Computed values

HSE06-D3(BJ)//r²SCAN+rVV10 run on bare wurtzite ZnO(10-10), reaction Zn(SCH3)* + CH3SH(g) → Zn(SCH3)2* + H* (on O) at a top Zn atom (originally bonded to 3 O), 1.34 nm² cell (remark: not checked against measurements; a state may be metastable) finished: reaction energy of the ligand's uptake = -1.89 eV
r²SCAN+rVV10//rev-vdW-DF2 run on CO on O/Ru(0001) at an O precoverage of 5.9 atoms/nm², 1.02 nm² cell (remark: the same calculation in rev-vdW-DF2 missed its lab check on clean surfaces) finished: adsorption energy (negative values indicate binding) = -2.08 eV, adsorption energy relative to that on the clean surface (positive = destabilized) = 0.14 eV
HSE06 on r²SCAN geometries run on silicon (#227), Lomer edge dislocation with an Co interstitial, Burgers vector 1/2⟨110⟩, line along ⟨110⟩, glide plane (001), core structure: 5/7 ring, one defect per 15.4 Å of line (remark: not checked against measurements; the crystal between the cell's cores is strongly sheared) finished: ground-state charge of the core-segregated defect with EF at the middle of the band gap = 1 e, thermodynamically stable defect charge state in bulk, midgap Fermi level = 1 e, +1/0 charge-state transition energy at the dislocation core, referenced to the bulk valence band edge = 0.82 eV, +1/0 charge-state transition energy in the bulk crystal, away from the dislocation, referenced to the bulk valence band edge = 1.13 eV
HSE06 hybrid DFT run on indium gallium zinc oxide (#160), Si_Zn center finished: closest silicon–oxygen distance, charge state +2 = 1.66 angstrom, Si dopant offset from the lattice site at q = +2 = 0.07 angstrom
r²SCAN+rVV10 run on clean W(110) surface, reaction Mo(C6H6)2 → C12H11Mo* + H* (by C-H scission) at a full inhibitor layer of (dimethylamino)trimethylsilane (bound by SiMe3(NMe2) → SiC5H14N* + ½ H2; 2.0 per nm²), 1.48 nm² cell (remark: not checked against measurements; a structure isn't fully relaxed; no path to this product was searched; the inhibitors move aside, over an unknown barrier) finished: ΔE, separated reactants → adsorbed products = -1.91 eV
DFT (PBEsol) run on wurtzite GaN, (0001) film at -1% biaxial strain, uniform polarization reversal through the layered hexagonal structure (remark: not checked against measurements) finished: activation barrier for ferroelectric switching = 612.7 meV per formula unit
PBE0-D3(BJ)//ωB97X-D3(BJ) run on gas-phase dissociative electron attachment e⁻ + MoCp(OH)2 → MoCp(OH) + OH⁻ (remark: not checked against measurements; a ground state's spin is unsure) finished: thermodynamic energy threshold E_thr at 0 K = 1.99 eV
r2SCAN meta-GGA run on B20 ruthenium monosilicide, Ta_i center (remark: the guest may have taken a host atom's site) finished: closest tantalum–ruthenium distance, charge state +3 = 2.49 angstrom, closest tantalum–ruthenium distance, charge state +1 = 2.48 angstrom, closest tantalum–silicon distance, charge state 0 = 2.47 angstrom
PBEsol on r²SCAN+rVV10 geometries run on Sr2TiO4 member of the Ruddlesden-Popper homologous series, (001) film clamped to the lattice of SrMoO3, space group Fmm2, the ideal Ruddlesden-Popper cell's axes a ≤ b (remark: not checked against measurements) finished: average Born effective charge of Sr along the a axis = 2.36 e, average Z*bb(Sr) = 2.36 e, site-averaged BEC of Sr along c = 2.74 e, average Born effective charge of Ti along the a axis = 6.71 e, average Z*bb(Ti) = 6.71 e, site-averaged BEC of Ti along c = 5.33 e
rev-vdW-DF2 run on cyclo[C(CHC)CHCHCHCH]* + O* → cyclo[C(CHC)CCHCHCH]* + OH* on Ir(111) (remark: not checked against measurements) finished: energy of reaction with all species adsorbed separately = 0.78 eV
r2SCAN meta-GGA run on PtAl (#198), Pt_Al–V_Al defect complex (remark: this method missed its lab check on diffusion in compounds) finished: effective defect formation energy in the stoichiometric compound at 300 °C = 2.87 eV
DFT (PBEsol) run on single molybdenum atom on the (110) face of vanadium (remark: the same calculation in r2SCAN+rVV10 missed its lab check on barriers) finished: hopping barrier along the easiest diffusion direction = 0.238 eV
r²SCAN-D4//ωB97X-D3(BJ) run on dissociative electron capture by gaseous GeBr2I2 to give GeBrI2⁻ and atomic bromine (remark: not checked against measurements) finished: thermodynamic energy threshold E_thr at 0 K = -0.77 eV
r²SCAN-D4/SMD//B3LYP-D4 run on the aqueous cleavage of the Si-O bond of Si(OH)F2-OSi(OH)3 (a cluster model of SiO2) by acid hydrolysis with H3O⁺, 3 further explicit waters, etchant at 1 mol/L, associative path (remark: this method missed its lab check; probably too high, as the hydronium must stay beside the bond) finished: relative Gibbs energy of the pre-reactive complex (25 °C, separated reactants as zero) = 17.3 kJ mol⁻¹, activation free energy from the separated reactants to the first transition state (Si–O bond formation) at 25 °C = 49.6 kJ mol⁻¹, Gibbs free energy of the first intermediate (adduct) relative to the separated reactants at 25 °C = 41.8 kJ mol⁻¹, Gibbs free energy of the second transition state (H transfer) relative to the separated reactants at 25 °C = 65.1 kJ mol⁻¹, ΔG of the second intermediate vs. separated reactants (adduct, 25 °C) = 63.7 kJ mol⁻¹, free energy of the H-transfer transition state TS3 relative to the isolated reactants at 25 °C = 63.2 kJ mol⁻¹
HSE06 hybrid DFT run on Cl on O's site in amorphous In-Ga-Zn oxide (In:Ga:Zn = 2:1:1), at an O site originally bonded to In at 2.02 Å, In at 2.06 Å, In at 2.12 Å (remark: a learned potential made the glass; not checked against measurements; one site in one model; the ion has left its site, so it's more like an interstitial near a neutral vacancy) finished: charge-state transition level (−/+) under the CBM = -0.41 eV
DFT (PBEsol) run on AgCd (#221) (remark: not checked against measurements; the lattice has imaginary phonons at 295 K in one or more functionals) finished: ρλ at constant λ = 8.91 ×10⁻¹⁶ Ω m²